First-principles data

r2SCAN predicts that the (110) surface plane of Br₆Cs₂NaTi [Fm-3m] (slab thickness = 15.4 Å) has a largest spin moment on one atom of 0.921 μB.
HSE06 gives a Si dopant on an As site in AsCs₂PSr₂ [P4mm] (x_Si = 25%) (remark: doubtful: differences from other cells or methods may come from unequal k-meshes, smearings or other settings) a largest spin moment on one atom of 0.475 μB.